First-principles data

the gas-phase reaction CoCl2(tmeda) + HF → CoFCl(tmeda) + HCl (tmeda: tetramethylethylenediamine) was studied in CCSD(T)//PBE0-D3(BJ) (remark: not checked against measurements), where its reaction enthalpy change, ΔH_rxn (298 K) equals 49.4 kJ/mol.
Within rev-vdW-DF2//r2SCAN+rVV10, the reaction Br(g) → Br(surface) on initially clean NiSi(010) (Pnma setting, b the shortest axis) after adsorption of 0.9 Br/nm² (1.13 nm² cell) (remark: not checked against measurements; the starting surface has a lower form) is found to have a mean ΔE_rxn from zero up to this coverage of -3.23 eV.
Within ωB97X-D3(BJ), gaseous ReS3⁻ (singlet, anion of: rhenium trisulfide) is found to have a charge on the Re atom from Hirshfeld population analysis (HPA) of 0.04 e and a q_Hirshfeld per S atom of -0.35 e.
anatase TiO₂ (101) (bulk I41/amd, free-standing slab, 4 cation layers) (2×1 cell, with 2 × (O replaced by NH) on each face per 39 Å² cell) was studied in r2SCAN+rVV10 (remark: not checked against measurements), where its cation interlayer distance d_1,2, counted from the surface and averaged over the two sides of the slab equals 3.467 Å and its cation interlayer distance d_2,3, counted from the surface and averaged over the two sides of the slab equals 3.492 Å.
H at an interstitial site near the interface between (001)-oriented silicon and its SiO₂ overlayer in model 3 (5.6 Å into the amorphous SiO2 from interface 1, bonded to 1 O at charge +1, bonded to 1 Si at charge -1) was studied in HISS (remark: one site in one model; a lower state of another sort isn't counted; its depth differs with its charge; the same calculation in HSE06 missed its lab check), where its effective correlation energy U_eff at charge state 0 equals -1.05 eV.
The reaction OH* + CF3COOH → O2CCF3* + H2O (surface group's replacement) on hydroxylated monoclinic HfO2(-111), with 2.3 terminal OH and 2.3 bridging OH per nm² (1.31 nm² cell) was studied in HSE06-D3(BJ)//r2SCAN+rVV10 (remark: not checked against measurements; a barrierless path may exist; a higher saddle may lie on the way; the saddle covers only a later part of the step; the saddle may be that of another motion), where its Ea (relative to the path's starting point) equals 0.01 eV, its ETS relative to separated reactants equals -1.77 eV, its Ea,rev (from adsorbed products) equals 0.30 eV and its maximum uphill energy along the full pathway through desorption, from any state to any later one equals 1.13 eV.
Within HSE06, Co at an interstitial site in FeSi-type RuSi (remark: an unsure finite-size correction; a lower state may be missing; spin-orbit coupling matters here, and is left out; a charge may not be stable; less sure for a partly filled d or f shell; this method missed its lab check) is found to have an E(+/0) - E_VBM of 0.39 eV, an E_CBM - E(+/0) of 0.36 eV, an E(0/2−) - E_VBM of 0.55 eV and an E_CBM - E(0/2−) of 0.20 eV.
Within optB88-vdW//rev-vdW-DF2, an adsorbed hydrogen atom on a rhodium (211) surface already carrying 2.2 cyclopentadienyl ligands per square nanometer (1.78 nm² cell) (remark: the same calculation in rev-vdW-DF2 missed its lab check on clean surfaces; the clean surface's cell may differ in width) is found to have a change in adsorbate binding energy from the clean surface (positive = weakened, negative = strengthened) of 0.09 eV.